Relaxed structures from a DFT study of these cases:
- an N dangling bond (backed by two Si) with O in place of the N near the interface of Si2N2O on Si(001)
- an N dangling bond (backed by two Si) near the interface of Si2N2O on Si(001)

They can include metastable forms and reference structures, such as a clean host or a free molecule. Learned potentials proposed many of the starting structures, and made any amorphous part.

A periodic cell (H7N49O26Si161), relaxed in r2SCAN:
243
Lattice="11.5491 0 0 0 11.5491 0 -0.0578 0.2343 28.0609" pbc="T T T"
O 7.348 7.474 0.105
N 11.332 0.223 0.166
N 3.509 3.295 0.341
Si 6.537 11.462 0.643
Si 9.495 3.908 0.718
Si 1.389 0.308 0.89
Si 5.102 3.68 0.909
Si 5.88 7.626 0.858
Si 1.363 7.743 0.906
Si 9.706 0.09 0.981
Si 10.477 7.797 0.99
Si 2.089 3.996 1.13
Si 1.898 9.786 2.036
Si 5.816 1.791 2.085
Si 9.62 5.863 2.079
Si 5.959 9.637 2.089
Si 9.532 2.055 2.244
Si 5.579 5.698 2.173
Si 9.758 9.666 2.247
Si 1.679 2.066 2.405
Si 1.925 5.955 2.359
Si 7.638 5.806 3.438
Si 3.898 9.749 3.373
Si 3.814 1.906 3.477
Si 7.625 1.977 3.577
Si 11.475 5.762 3.593
Si 7.784 9.613 3.561
Si 0.093 9.736 3.613
Si 11.366 2.033 3.736
Si 3.827 5.917 3.685
Si 3.836 3.871 4.864
Si 7.668 3.927 4.886
Si 7.68 7.697 4.904
Si 11.535 7.754 4.912
Si 3.868 7.887 4.909
Si 3.831 11.587 4.88
Si 7.699 11.575 4.904
Si 11.514 0.067 5.008
Si 11.477 3.937 5.045
Si 5.744 3.931 6.246
Si 1.928 0.067 6.291
Si 5.759 0.056 6.252
Si 1.93 3.888 6.266
Si 9.539 3.928 6.329
Si 9.603 7.742 6.29
Si 1.926 7.779 6.268
Si 5.769 7.797 6.296
Si 9.579 11.59 6.329
Si 1.924 1.993 7.649
Si 5.763 2.005 7.607
Si 1.942 5.822 7.608
Si 5.737 5.837 7.634
Si 9.581 1.99 7.663
Si 9.586 5.833 7.684
Si 1.901 9.694 7.652
Si 5.764 9.719 7.661
Si 9.578 9.67 7.679
Si -0.019 1.999 8.994
Si 3.849 2.021 8.992
Si 7.658 2.004 9.014
Si 0.011 5.798 8.978
Si 3.824 5.816 9.012
Si 7.652 5.831 9.026
Si -0.018 9.688 9.016
Si 3.832 9.713 9.018
Si 7.66 9.718 9.052
Si 0.007 7.721 10.319
Si 3.828 7.753 10.331
Si -0.016 0.092 10.361
Si 3.839 0.125 10.365
Si 7.663 0.117 10.407
Si -0.003 3.898 10.397
Si 3.82 3.904 10.417
Si 7.664 3.901 10.414
Si 7.647 7.763 10.359
Si 9.617 7.73 11.637
Si 9.617 0.107 11.728
Si 1.914 0.166 11.722
Si 5.723 7.727 11.709
Si 1.919 7.761 11.694
Si 5.73 0.129 11.773
Si 1.896 3.901 11.816
Si 5.736 3.883 11.794
Si 9.616 3.896 11.765
Si 9.629 9.658 12.95
Si 1.907 9.745 12.955
Si 5.697 9.678 12.988
Si 5.751 5.818 13.118
Si 1.924 5.876 13.117
Si 9.58 5.863 13.062
Si 9.661 1.983 13.18
Si 1.892 1.999 13.263
Si 5.724 2.013 13.257
Si 7.67 9.547 14.206
Si 3.774 9.705 14.341
Si 0.003 9.831 14.285
Si 11.498 5.999 14.396
Si 7.738 1.943 14.53
Si 3.854 5.809 14.512
Si 7.682 5.781 14.473
Si -0.029 2.045 14.696
Si 3.792 1.992 14.71
Si 7.663 11.372 15.596
Si 3.778 7.813 15.724
Si 7.6 7.755 15.736
Si -0.017 8.007 15.677
Si 7.826 3.893 15.908
Si 0.006 4.196 15.856
Si 3.799 11.449 15.914
Si 11.442 11.499 15.949
Si 3.81 4.011 16.088
Si 9.556 8.23 16.913
Si 5.849 10.7 16.899
Si 1.86 7.879 17.094
Si 5.652 8.185 17.066
Si 5.899 3.68 17.226
Si 9.367 11.126 17.172
Si 9.742 4.427 17.328
Si 1.805 4.652 17.333
Si 1.831 11.112 17.269
O 9.285 1.017 18.005
N 1.693 6.313 18.033
N 1.914 9.458 18
N 9.102 9.598 18.061
N 6.088 2.204 18.264
H 10.084 3.358 18.291
O 5.319 7.279 18.437
O 1.506 3.507 18.493
Si 9.77 6.593 18.468
N 1.937 0.661 18.62
N 6.313 4.707 18.622
Si 6.159 0.505 18.729
N 8.259 7.163 19.099
Si 1.732 2.211 19.429
Si 5.503 5.987 19.427
Si 8.851 1.467 19.489
Si 6.648 3.278 19.503
Si 8.298 8.858 19.488
N 11.024 7.067 19.641
N 4.867 11.223 19.616
Si 3.325 0.351 19.721
Si 1.116 6.569 19.684
Si 1.671 9.472 19.709
N 7.498 0.487 19.88
H 7.916 6.682 19.925
O 6.815 9.397 19.948
N 3.377 2.056 19.982
N 8.245 3.026 19.97
N 4.11 5.143 19.998
O 0.093 9.676 20.057
N 2.111 7.919 20.346
O 10.123 1.172 20.449
N 2.55 10.643 20.641
Si 4.123 3.421 20.672
Si 10.85 8.415 20.728
O 5.719 3.138 20.842
N 1.337 5.32 20.777
O 6.268 6.487 20.835
Si 5.508 10.018 20.767
N 0.804 2.496 20.936
N 9.229 8.799 20.95
Si 2.996 5.479 21.24
N 4.72 8.601 21.454
Si 7.489 0.348 21.595
Si 10.844 2.074 21.594
Si 8.429 3.275 21.687
O 10.041 3.502 21.79
Si 1.337 3.908 21.783
Si 3.066 8.13 21.822
N 3.054 3.888 21.877
N 6.018 11.154 22.012
H 7.69 4.449 22.127
Si 5.904 7.459 22.117
O -0.031 8.181 22.192
Si 2.424 10.772 22.319
N 8.705 10.986 22.342
N 8.028 1.78 22.495
N 3.051 6.58 22.52
Si 8.679 9.301 22.488
N 7.155 8.497 22.752
O 1.073 11.457 22.82
O 3.613 11.647 22.914
N 2.541 9.237 22.996
Si 5.152 0.361 23.244
N 10.74 1.43 23.218
N 5.113 2.077 23.306
H 5.981 2.595 23.348
Si 9.129 0.723 23.413
N 0.793 4.267 23.42
N 5.378 6.383 23.465
H 6.742 8.882 23.605
Si 11.088 8.068 23.753
Si 0.801 1.1 23.886
N 2.17 2.153 23.946
O 7.939 6.071 23.865
N 10.516 6.496 23.943
N 9.731 9.13 23.916
Si 3.772 5.979 23.994
Si 3.836 2.613 24.272
Si 11.3 5.094 24.406
N 3.481 4.323 24.458
Si 6.52 5.969 24.614
Si 1.866 3.707 24.687
Si 2.159 9.353 24.657
Si 9.197 5.94 24.829
O 5.506 11.455 24.777
N 0.856 8.195 24.862
H 1.69 10.676 24.924
N 8.51 11.566 24.908
N 9.861 4.348 25.013
O 6.553 4.463 25.217
Si 9.202 10.034 25.284
O 0.566 0.724 25.45
N 3.215 6.81 25.4
N 0.713 5.482 25.837
O 6.426 7.103 25.785
O 3.396 9.336 25.766
N 4.111 2.013 25.925
Si 1.518 6.963 25.87
Si 5.436 0.958 26.034
N 6.866 1.951 26.135
O 8.085 9.185 26.118
O 8.907 6.676 26.249
N 9.795 1.738 26.326
N 1.629 3.201 26.343
O 10.415 10.494 26.277
Si 8.261 0.979 26.371
Si 9.758 3.433 26.444
Si 10.981 0.478 26.542
Si 6.876 3.619 26.59
Si 7.692 7.703 26.607
Si 3.539 7.973 26.646
Si 2.944 2.389 27.128
Si 0.804 4.394 27.256
N 8.366 3.877 27.365
N 1.984 7.641 27.394
O 5.477 11.613 27.398
O 5.773 4.226 27.563
H 10.021 8.175 27.638
N 10.785 3.993 27.689
O 4.704 8.039 27.73
O 2.42 0.972 27.786
N 8.146 0.279 28

A periodic cell (H7N49O26Si161, charge +1, net moment 1 μB), relaxed in r2SCAN:
243
Lattice="11.5491 0 0 0 11.5491 0 -0.0578 0.2343 28.0609" pbc="T T T"
O 7.349 7.474 0.105
N 11.332 0.224 0.169
N 3.505 3.297 0.344
Si 6.54 11.463 0.639
Si 9.493 3.911 0.713
Si 1.387 0.311 0.888
Si 5.098 3.68 0.909
Si 5.881 7.626 0.854
Si 1.364 7.744 0.903
Si 9.707 0.092 0.979
Si 10.476 7.799 0.991
Si 2.086 3.999 1.127
Si 1.898 9.786 2.041
Si 5.814 1.79 2.093
Si 9.62 5.864 2.082
Si 5.958 9.637 2.091
Si 9.532 2.06 2.247
Si 5.583 5.699 2.177
Si 9.76 9.667 2.251
Si 1.681 2.07 2.409
Si 1.925 5.957 2.361
Si 7.639 5.806 3.44
Si 3.899 9.751 3.373
Si 3.814 1.904 3.481
Si 7.626 1.977 3.578
Si 11.475 5.764 3.594
Si 7.784 9.615 3.56
Si 0.094 9.739 3.615
Si 11.367 2.032 3.737
Si 3.829 5.917 3.685
Si 3.835 3.871 4.87
Si 7.667 3.928 4.891
Si 7.682 7.698 4.906
Si 11.536 7.755 4.916
Si 3.868 7.887 4.912
Si 3.834 11.585 4.887
Si 7.7 11.574 4.909
Si 11.516 0.068 5.014
Si 11.479 3.939 5.05
Si 5.746 3.929 6.25
Si 1.93 0.068 6.295
Si 5.761 0.057 6.256
Si 1.931 3.887 6.272
Si 9.54 3.926 6.331
Si 9.604 7.744 6.291
Si 1.927 7.78 6.269
Si 5.771 7.798 6.295
Si 9.58 11.591 6.332
Si 5.763 2.004 7.613
Si 1.941 5.824 7.612
Si 5.738 5.838 7.636
Si 1.925 1.991 7.655
Si 9.582 1.99 7.667
Si 9.588 5.836 7.684
Si 1.903 9.693 7.655
Si 5.766 9.718 7.663
Si 9.58 9.671 7.681
Si -0.018 1.999 8.996
Si 3.851 2.021 8.997
Si 7.66 2.005 9.016
Si 0.011 5.797 8.978
Si 3.827 5.815 9.013
Si 7.653 5.829 9.026
Si -0.017 9.69 9.017
Si 3.834 9.714 9.018
Si 7.663 9.719 9.052
Si 0.007 7.722 10.317
Si 3.829 7.755 10.33
Si -0.015 0.092 10.361
Si 3.839 0.122 10.366
Si 7.664 0.115 10.408
Si -0.003 3.899 10.396
Si 3.82 3.903 10.417
Si 7.665 3.902 10.415
Si 7.65 7.764 10.357
Si 9.619 7.728 11.638
Si 9.619 0.107 11.728
Si 1.915 0.167 11.721
Si 5.726 7.724 11.709
Si 1.919 7.761 11.691
Si 5.731 0.129 11.773
Si 1.896 3.902 11.814
Si 5.737 3.883 11.794
Si 9.617 3.895 11.764
Si 1.907 9.745 12.949
Si 9.629 9.657 12.947
Si 5.699 9.678 12.986
Si 5.752 5.818 13.117
Si 1.924 5.875 13.112
Si 9.58 5.861 13.061
Si 9.66 1.985 13.178
Si 1.892 2.001 13.259
Si 5.723 2.011 13.255
Si 7.674 9.542 14.21
Si 3.772 9.704 14.339
Si 0.006 9.833 14.285
Si 11.499 5.998 14.395
Si 7.738 1.943 14.53
Si 3.852 5.81 14.51
Si 7.683 5.777 14.474
Si -0.028 2.048 14.695
Si 3.79 1.994 14.71
Si 7.657 11.372 15.592
Si 7.597 7.75 15.737
Si 3.776 7.812 15.72
Si -0.022 8.006 15.673
Si 7.825 3.891 15.908
Si 0.003 4.197 15.854
Si 3.799 11.45 15.909
Si 11.44 11.504 15.942
Si 3.809 4.012 16.084
Si 9.556 8.229 16.914
Si 5.846 10.699 16.901
Si 1.857 7.879 17.096
Si 5.648 8.182 17.067
Si 5.896 3.678 17.229
Si 9.365 11.125 17.175
Si 9.742 4.427 17.331
Si 1.804 4.655 17.336
Si 1.827 11.113 17.271
O 9.282 1.015 18.001
N 1.692 6.316 18.031
N 1.909 9.458 17.995
N 9.099 9.597 18.055
N 6.087 2.203 18.261
H 10.09 3.357 18.289
O 5.316 7.277 18.434
O 1.508 3.507 18.489
Si 9.769 6.592 18.473
N 1.936 0.662 18.617
N 6.312 4.707 18.619
Si 6.158 0.506 18.731
N 8.258 7.163 19.096
Si 1.731 2.212 19.43
Si 5.501 5.986 19.428
Si 8.851 1.467 19.489
Si 6.649 3.278 19.502
Si 8.295 8.857 19.49
N 11.024 7.066 19.64
N 4.865 11.22 19.612
Si 3.325 0.351 19.722
Si 1.116 6.57 19.688
Si 1.668 9.473 19.71
N 7.498 0.487 19.878
H 7.909 6.68 19.919
O 6.812 9.397 19.942
N 3.377 2.055 19.978
N 8.247 3.027 19.965
N 4.108 5.141 19.995
O 0.089 9.676 20.05
N 2.11 7.92 20.344
O 10.124 1.172 20.444
N 2.547 10.644 20.639
Si 4.123 3.419 20.673
Si 10.848 8.417 20.729
O 5.719 3.137 20.84
N 1.337 5.318 20.776
O 6.268 6.488 20.832
Si 5.507 10.016 20.767
N 0.804 2.496 20.934
N 9.227 8.799 20.949
Si 2.996 5.478 21.241
N 4.719 8.599 21.451
Si 7.489 0.349 21.595
Si 10.844 2.073 21.592
Si 8.431 3.277 21.685
O 10.043 3.502 21.786
Si 1.337 3.908 21.784
Si 3.067 8.13 21.822
N 3.054 3.887 21.877
N 6.017 11.155 22.009
H 7.692 4.452 22.122
Si 5.904 7.458 22.117
O -0.031 8.185 22.191
Si 2.423 10.772 22.318
N 8.704 10.986 22.341
N 8.03 1.782 22.491
N 3.05 6.579 22.519
Si 8.677 9.302 22.489
N 7.153 8.499 22.75
O 1.071 11.455 22.819
O 3.612 11.651 22.906
N 2.543 9.238 22.995
Si 5.151 0.361 23.242
N 10.74 1.431 23.217
N 5.116 2.078 23.306
H 5.984 2.596 23.345
Si 9.129 0.724 23.41
N 0.793 4.268 23.421
N 5.377 6.383 23.464
H 6.736 8.888 23.599
Si 11.088 8.071 23.752
Si 0.801 1.099 23.885
N 2.17 2.152 23.945
O 7.938 6.072 23.865
N 10.517 6.498 23.942
N 9.73 9.131 23.916
Si 3.771 5.98 23.993
Si 3.838 2.614 24.269
Si 11.3 5.097 24.406
N 3.481 4.324 24.457
Si 6.519 5.971 24.614
Si 1.867 3.705 24.683
Si 2.161 9.357 24.656
Si 9.196 5.943 24.828
O 5.504 11.455 24.776
N 0.856 8.2 24.862
H 1.698 10.682 24.924
N 8.511 11.567 24.907
N 9.86 4.351 25.014
O 6.551 4.465 25.22
Si 9.202 10.034 25.284
O 0.565 0.724 25.45
N 3.213 6.809 25.401
N 0.707 5.489 25.841
O 6.424 7.105 25.785
O 3.397 9.337 25.768
N 4.111 2.015 25.925
Si 1.516 6.967 25.869
Si 5.435 0.959 26.032
N 6.866 1.951 26.137
O 8.084 9.189 26.122
O 8.907 6.679 26.249
N 9.795 1.74 26.33
N 1.628 3.205 26.342
O 10.412 10.495 26.283
Si 8.262 0.981 26.367
Si 9.758 3.435 26.443
Si 10.98 0.479 26.54
Si 6.875 3.62 26.589
Si 7.691 7.705 26.605
Si 3.54 7.972 26.645
Si 2.943 2.392 27.124
Si 0.802 4.398 27.252
N 8.365 3.879 27.366
N 1.983 7.644 27.395
O 5.477 11.616 27.399
O 5.775 4.221 27.569
H 10.018 8.174 27.64
N 10.785 3.993 27.691
O 4.702 8.036 27.734
O 2.42 0.978 27.791
N 8.147 0.282 28.004

A periodic cell (H7N49O26Si161), relaxed in HSE06:
243
Lattice="11.5491 0 0 0 11.5491 0 -0.0578 0.2343 28.0609" pbc="T T T"
O 7.333 7.487 0.094
N 11.336 0.218 0.163
N 3.516 3.286 0.352
Si 6.546 11.476 0.644
Si 9.509 3.91 0.727
Si 1.39 0.304 0.889
Si 5.103 3.674 0.928
Si 5.87 7.63 0.852
Si 1.358 7.732 0.906
Si 9.713 0.094 0.976
Si 10.474 7.794 1.011
Si 2.098 3.988 1.134
Si 1.892 9.779 2.036
Si 5.823 1.789 2.104
Si 9.622 5.859 2.095
Si 5.957 9.643 2.084
Si 9.541 2.054 2.248
Si 5.578 5.703 2.179
Si 9.759 9.673 2.252
Si 1.683 2.059 2.407
Si 1.926 5.951 2.362
Si 7.636 5.806 3.445
Si 3.896 9.751 3.372
Si 3.816 1.903 3.482
Si 7.635 1.979 3.585
Si 11.478 5.76 3.6
Si 7.782 9.614 3.56
Si 0.094 9.736 3.617
Si 11.371 2.032 3.741
Si 3.827 5.919 3.69
Si 3.837 3.87 4.865
Si 7.67 3.929 4.893
Si 7.68 7.7 4.906
Si 11.536 7.753 4.914
Si 3.867 7.891 4.91
Si 3.83 11.585 4.884
Si 7.702 11.574 4.907
Si 11.517 0.066 5.011
Si 11.48 3.935 5.051
Si 5.745 3.93 6.248
Si 1.929 0.067 6.295
Si 5.76 0.056 6.253
Si 1.933 3.888 6.27
Si 9.541 3.929 6.334
Si 9.603 7.743 6.292
Si 1.926 7.782 6.269
Si 5.769 7.798 6.297
Si 9.581 11.589 6.332
Si 5.762 2.004 7.609
Si 1.942 5.823 7.609
Si 5.737 5.837 7.635
Si 1.924 1.993 7.652
Si 9.581 1.99 7.664
Si 9.586 5.835 7.686
Si 1.901 9.694 7.654
Si 5.764 9.72 7.662
Si 9.578 9.67 7.681
Si -0.019 1.999 8.994
Si 3.849 2.022 8.994
Si 7.658 2.004 9.014
Si 0.012 5.799 8.978
Si 3.825 5.816 9.013
Si 7.651 5.831 9.027
Si -0.018 9.689 9.018
Si 3.831 9.714 9.019
Si 7.66 9.719 9.053
Si 0.007 7.721 10.319
Si 3.826 7.755 10.33
Si -0.017 0.093 10.362
Si 3.838 0.126 10.366
Si 7.662 0.117 10.408
Si -0.004 3.899 10.397
Si 3.818 3.904 10.417
Si 7.663 3.901 10.414
Si 7.646 7.764 10.359
Si 9.617 7.73 11.636
Si 9.616 0.107 11.728
Si 1.913 0.166 11.722
Si 5.721 7.73 11.707
Si 1.918 7.761 11.693
Si 5.728 0.131 11.773
Si 1.894 3.901 11.816
Si 5.734 3.885 11.793
Si 9.615 3.896 11.765
Si 9.629 9.657 12.949
Si 1.907 9.745 12.953
Si 5.695 9.681 12.988
Si 5.747 5.822 13.114
Si 1.922 5.876 13.116
Si 9.579 5.864 13.061
Si 9.66 1.983 13.179
Si 1.889 1.998 13.262
Si 5.721 2.013 13.255
Si 7.669 9.549 14.203
Si 3.772 9.703 14.341
Si 0.003 9.832 14.283
Si 11.496 6.001 14.396
Si 7.735 1.946 14.527
Si 3.852 5.81 14.509
Si 7.677 5.787 14.466
Si -0.031 2.043 14.696
Si 3.789 1.989 14.708
Si 7.659 11.373 15.593
Si 3.773 7.812 15.724
Si 7.598 7.76 15.73
Si -0.02 8.009 15.677
Si 7.817 3.9 15.899
Si 0.002 4.197 15.854
Si 3.795 11.444 15.913
Si 11.442 11.496 15.95
Si 3.807 4.01 16.08
Si 9.55 8.239 16.911
Si 5.847 10.694 16.897
Si 1.855 7.877 17.097
Si 5.652 8.181 17.059
Si 5.896 3.673 17.225
Si 9.363 11.126 17.168
Si 9.73 4.439 17.314
Si 1.803 4.649 17.33
Si 1.833 11.105 17.275
O 9.283 1.008 18.009
N 1.691 6.31 18.031
N 1.913 9.454 18.003
N 9.1 9.602 18.054
N 6.086 2.199 18.26
H 10.049 3.368 18.279
O 5.326 7.264 18.422
O 1.513 3.494 18.481
Si 9.769 6.602 18.463
N 1.943 0.653 18.627
N 6.308 4.696 18.62
Si 6.157 0.501 18.728
N 8.262 7.172 19.095
Si 1.736 2.208 19.43
Si 5.502 5.979 19.42
Si 8.846 1.462 19.49
Si 6.644 3.267 19.5
Si 8.301 8.866 19.482
N 11.026 7.064 19.635
N 4.868 11.221 19.614
Si 3.326 0.346 19.724
Si 1.117 6.566 19.681
Si 1.676 9.467 19.712
N 7.492 0.488 19.881
H 7.906 6.692 19.914
O 6.819 9.405 19.947
N 3.376 2.051 19.985
N 8.244 3.021 19.963
N 4.111 5.134 19.994
O 0.103 9.669 20.066
N 2.113 7.912 20.344
O 10.118 1.173 20.448
N 2.562 10.634 20.648
Si 4.123 3.42 20.668
Si 10.852 8.409 20.724
O 5.716 3.133 20.838
N 1.342 5.315 20.773
O 6.261 6.487 20.826
Si 5.513 10.023 20.769
N 0.802 2.497 20.929
N 9.235 8.808 20.941
Si 2.997 5.479 21.234
N 4.723 8.605 21.452
Si 7.487 0.35 21.595
Si 10.842 2.073 21.589
Si 8.43 3.267 21.678
O 10.039 3.497 21.783
Si 1.341 3.904 21.782
Si 3.072 8.132 21.815
N 3.057 3.889 21.875
N 6.014 11.161 22.014
H 7.692 4.441 22.122
Si 5.902 7.457 22.109
O -0.045 8.161 22.191
Si 2.429 10.768 22.327
N 8.697 10.985 22.344
N 8.031 1.777 22.489
N 3.067 6.58 22.508
Si 8.679 9.3 22.481
N 7.158 8.492 22.74
O 1.085 11.471 22.816
O 3.615 11.633 22.939
N 2.534 9.229 22.994
N 10.742 1.427 23.209
Si 5.153 0.365 23.252
N 5.103 2.079 23.31
H 5.968 2.599 23.341
Si 9.132 0.723 23.406
N 0.788 4.266 23.413
N 5.382 6.386 23.464
H 6.748 8.871 23.594
Si 11.08 8.062 23.75
Si 0.804 1.109 23.882
N 2.161 2.171 23.95
O 7.941 6.062 23.87
N 9.73 9.133 23.909
Si 3.776 5.982 23.986
N 10.51 6.493 23.962
Si 3.824 2.619 24.273
Si 11.294 5.087 24.399
N 3.477 4.332 24.457
Si 6.522 5.982 24.619
Si 1.86 3.73 24.7
Si 2.144 9.339 24.654
Si 9.191 5.936 24.842
O 5.523 11.471 24.783
N 0.848 8.178 24.857
H 1.652 10.657 24.909
N 8.524 11.578 24.908
N 9.862 4.351 25.025
O 6.555 4.491 25.252
Si 9.208 10.043 25.277
O 0.564 0.721 25.441
N 3.214 6.821 25.388
N 0.747 5.447 25.811
O 6.429 7.134 25.768
O 3.367 9.338 25.776
N 4.114 2.021 25.924
Si 1.52 6.95 25.857
Si 5.448 0.978 26.033
N 6.879 1.966 26.136
O 8.099 9.193 26.116
N 9.805 1.744 26.333
O 8.894 6.678 26.255
O 10.418 10.498 26.272
Si 8.271 0.988 26.373
N 1.639 3.191 26.35
Si 10.985 0.479 26.538
Si 9.766 3.436 26.455
Si 6.889 3.628 26.607
Si 7.69 7.717 26.602
Si 3.523 7.972 26.647
Si 2.951 2.384 27.135
Si 0.818 4.383 27.257
N 8.38 3.878 27.379
N 1.971 7.621 27.389
O 5.488 11.642 27.401
O 5.793 4.212 27.596
N 10.795 4.004 27.693
O 4.685 8.029 27.732
H 10.011 8.16 27.66
O 2.425 0.97 27.794
N 8.152 0.29 28.002

A periodic cell (H7N49O26Si161, charge +1, net moment 1 μB), relaxed in HSE06:
243
Lattice="11.5491 0 0 0 11.5491 0 -0.0578 0.2343 28.0609" pbc="T T T"
O 7.334 7.489 0.095
N 11.336 0.22 0.165
N 3.514 3.287 0.355
Si 6.55 11.477 0.64
Si 9.508 3.911 0.723
Si 5.871 7.631 0.849
Si 1.389 0.306 0.887
Si 5.1 3.673 0.929
Si 1.359 7.732 0.903
Si 9.714 0.096 0.973
Si 10.474 7.796 1.012
Si 2.096 3.991 1.13
Si 1.893 9.78 2.04
Si 5.821 1.788 2.112
Si 9.623 5.86 2.098
Si 5.957 9.644 2.087
Si 5.582 5.704 2.182
Si 9.542 2.058 2.251
Si 9.76 9.674 2.256
Si 1.685 2.064 2.411
Si 1.926 5.952 2.364
Si 7.638 5.806 3.446
Si 3.897 9.752 3.372
Si 3.816 1.9 3.486
Si 7.636 1.979 3.587
Si 11.478 5.762 3.601
Si 7.781 9.617 3.56
Si 0.095 9.737 3.618
Si 11.373 2.031 3.743
Si 3.829 5.918 3.691
Si 3.837 3.87 4.871
Si 7.669 3.93 4.898
Si 7.682 7.7 4.908
Si 11.536 7.754 4.918
Si 3.867 7.891 4.913
Si 3.833 11.582 4.891
Si 7.702 11.573 4.912
Si 11.519 0.066 5.017
Si 11.482 3.938 5.056
Si 1.931 0.067 6.3
Si 5.762 0.057 6.257
Si 1.935 3.886 6.275
Si 5.746 3.928 6.252
Si 9.542 3.927 6.336
Si 9.603 7.745 6.292
Si 1.926 7.782 6.271
Si 5.77 7.799 6.296
Si 9.582 11.59 6.334
Si 5.762 2.003 7.615
Si 1.941 5.825 7.613
Si 5.737 5.839 7.636
Si 1.925 1.99 7.658
Si 9.582 1.989 7.668
Si 9.588 5.838 7.687
Si 1.902 9.693 7.657
Si 5.766 9.719 7.664
Si 9.58 9.67 7.683
Si -0.018 2 8.997
Si 3.851 2.021 8.998
Si 7.659 2.005 9.017
Si 0.011 5.797 8.979
Si 3.826 5.815 9.014
Si 7.651 5.829 9.027
Si -0.018 9.69 9.018
Si 3.833 9.715 9.018
Si 7.662 9.719 9.052
Si 0.006 7.722 10.317
Si 3.827 7.756 10.329
Si -0.017 0.092 10.361
Si 3.837 0.122 10.367
Si 7.662 0.115 10.408
Si -0.005 3.899 10.396
Si 3.817 3.904 10.417
Si 7.663 3.903 10.415
Si 7.649 7.765 10.356
Si 9.618 7.728 11.636
Si 9.617 0.107 11.728
Si 1.913 0.167 11.721
Si 5.724 7.727 11.706
Si 1.917 7.76 11.69
Si 5.729 0.131 11.773
Si 1.894 3.901 11.814
Si 5.734 3.884 11.793
Si 9.616 3.895 11.764
Si 1.905 9.744 12.947
Si 9.628 9.657 12.945
Si 5.696 9.68 12.986
Si 5.748 5.822 13.112
Si 1.921 5.875 13.111
Si 9.577 5.862 13.059
Si 9.658 1.985 13.176
Si 1.888 1.999 13.258
Si 5.719 2.012 13.253
Si 7.673 9.546 14.206
Si 3.769 9.702 14.339
Si 0.005 9.833 14.283
Si 11.497 6.001 14.394
Si 7.734 1.946 14.526
Si 3.849 5.811 14.507
Si 7.678 5.783 14.466
Si -0.031 2.046 14.694
Si 3.786 1.991 14.707
Si 7.653 11.374 15.589
Si 3.771 7.812 15.72
Si 7.594 7.756 15.731
Si -0.025 8.008 15.673
Si 7.816 3.899 15.899
Si -0.001 4.198 15.851
Si 3.794 11.445 15.908
Si 11.439 11.501 15.944
Si 3.806 4.01 16.077
Si 9.549 8.239 16.912
Si 5.843 10.692 16.898
Si 1.853 7.877 17.1
Si 5.647 8.179 17.061
Si 5.893 3.672 17.229
Si 9.361 11.127 17.171
Si 9.729 4.44 17.315
Si 1.801 4.652 17.333
Si 1.828 11.105 17.278
O 9.28 1.008 18.005
N 1.689 6.313 18.029
N 1.907 9.454 17.999
N 9.098 9.602 18.048
N 6.086 2.199 18.257
H 10.054 3.367 18.275
O 5.322 7.262 18.419
O 1.513 3.495 18.477
Si 9.77 6.601 18.466
N 1.942 0.654 18.623
N 6.307 4.696 18.617
Si 6.156 0.503 18.73
N 8.26 7.174 19.086
Si 1.735 2.209 19.43
Si 5.5 5.979 19.422
Si 8.847 1.463 19.49
Si 6.645 3.268 19.5
Si 8.299 8.865 19.484
N 11.025 7.063 19.634
N 4.867 11.219 19.609
Si 3.326 0.347 19.724
Si 1.117 6.567 19.686
Si 1.673 9.468 19.714
N 7.492 0.489 19.878
H 7.894 6.69 19.899
O 6.817 9.406 19.939
N 3.376 2.052 19.98
N 8.245 3.023 19.96
N 4.11 5.133 19.993
O 0.098 9.668 20.059
N 2.113 7.913 20.342
O 10.12 1.173 20.443
N 2.56 10.635 20.645
Si 4.123 3.419 20.668
Si 10.85 8.41 20.725
O 5.716 3.131 20.836
N 1.343 5.314 20.771
O 6.262 6.489 20.824
Si 5.513 10.022 20.768
N 0.803 2.497 20.927
N 9.232 8.806 20.94
Si 2.998 5.477 21.235
N 4.723 8.604 21.449
Si 7.487 0.35 21.594
Si 10.843 2.072 21.587
Si 8.432 3.269 21.677
O 10.041 3.497 21.779
Si 1.34 3.903 21.783
Si 3.072 8.132 21.815
N 3.057 3.888 21.875
N 6.013 11.161 22.01
H 7.694 4.444 22.119
Si 5.903 7.457 22.109
O -0.045 8.163 22.19
Si 2.429 10.769 22.326
N 8.698 10.984 22.342
N 8.033 1.777 22.486
N 3.066 6.58 22.508
Si 8.678 9.3 22.481
N 7.156 8.495 22.739
O 1.084 11.469 22.815
O 3.616 11.637 22.931
N 2.536 9.23 22.993
Si 5.153 0.365 23.25
N 10.742 1.428 23.208
N 5.107 2.079 23.31
H 5.971 2.6 23.342
Si 9.133 0.724 23.404
N 0.789 4.266 23.414
N 5.382 6.386 23.463
H 6.74 8.881 23.587
Si 11.08 8.064 23.75
Si 0.804 1.108 23.881
N 2.163 2.17 23.95
O 7.94 6.064 23.871
N 9.73 9.134 23.91
Si 3.775 5.983 23.986
N 10.511 6.495 23.961
Si 3.826 2.62 24.27
Si 11.295 5.089 24.399
N 3.477 4.332 24.456
Si 6.522 5.984 24.619
Si 1.862 3.729 24.696
Si 2.148 9.342 24.653
Si 9.192 5.939 24.842
O 5.521 11.471 24.781
N 0.85 8.182 24.857
H 1.662 10.662 24.907
N 8.526 11.579 24.908
N 9.863 4.353 25.026
O 6.553 4.494 25.255
Si 9.209 10.043 25.277
O 0.565 0.721 25.441
N 3.213 6.82 25.39
N 0.743 5.452 25.815
O 6.427 7.136 25.77
O 3.369 9.338 25.778
N 4.116 2.023 25.925
Si 1.519 6.953 25.856
Si 5.448 0.979 26.031
N 6.88 1.966 26.138
O 8.1 9.196 26.119
N 9.806 1.745 26.337
N 1.639 3.194 26.35
O 8.894 6.68 26.256
O 10.415 10.499 26.278
Si 8.272 0.989 26.369
Si 10.985 0.479 26.536
Si 9.767 3.438 26.454
Si 6.889 3.628 26.606
Si 7.689 7.719 26.6
Si 3.525 7.972 26.645
Si 2.951 2.386 27.131
Si 0.816 4.386 27.252
N 8.381 3.879 27.381
N 1.971 7.623 27.391
O 5.489 11.644 27.402
O 5.796 4.207 27.602
N 10.796 4.003 27.696
O 4.682 8.028 27.738
H 10.01 8.159 27.662
O 2.426 0.975 27.798
N 8.154 0.292 28.005
